At the PET-OMAD-S (machine-learned potential) level, a (100) slab of potassium cadmium tin sulfide K2CdSnS4 (space group I-4) (14.5 Å thick film) shows a surface energy σ of 0.2 J m⁻².

At the PET-MAD-S 1.6 (machine-learned potential) level, ordered In0.5Ga0.5P0.5Sb0.5(11-20) (space group P3m1) (6.3 Å thick film) shows a surface energy σ of 0.4 J m⁻².

At the DFT (PBEsol) level, HgSbP(11-20) (space group P3m1) (7.7 Å thick film) shows a surface energy σ of 0.4 J m⁻².

At the DFT (PBEsol) level, ZnAcPO(100) (space group P4/nmm) (18.3 Å thick film) shows a surface energy σ of 0.9 J m⁻².

At the SevenNet-l3i5 (machine-learned potential) level, a (100) slab of titanium cobalt silicide Ti3CoSi2 (space group Pnnm) (12.6 Å thick film) shows a surface energy σ of 2.4 J m⁻².

According to r2SCAN meta-GGA, the (100) surface of TaRh2Al (space group I4/mmm) (10.1 Å film) has a surface energy σ of 2.5 J m⁻².

According to HSE06 hybrid DFT, intermetallic LaSc5Rh4(110) (space group P4/mmm) (9.1 Å thick film) (remark: doubtful: it includes the strain energy of another functional's geometry) has a surface energy σ of 1.4 J m⁻².

According to optB88-vdW, Mg2GeSi2O8(001) (space group C2/m) (7.6 Å thick film) (remark: doubtful: it includes the strain energy of another functional's geometry) has a surface energy σ of 1.8 J m⁻².

At the r2SCAN+SOC level, intermetallic YIrBi(10-10) (space group P-62m) (13.1 Å thick film) (remark: doubtful: it includes the strain energy of another functional's geometry) shows a surface energy σ of 1.0 J m⁻².

According to r2SCAN+rVV10, a (001) slab of zirconium manganese germanide ZrMnGe (space group I4/mmm) (13.5 Å thick film) has a surface energy σ of 1.9 J m⁻².

According to DFT (PBEsol), intermetallic MgZrCo(110) (space group Cmcm) (12.4 Å thick film) has a surface energy σ of 1.7 J m⁻².

According to r2SCAN meta-GGA, intermetallic ZrPdIn2(010) (space group Cmcm) (10.4 Å thick film) has a surface energy σ of 1.1 J m⁻².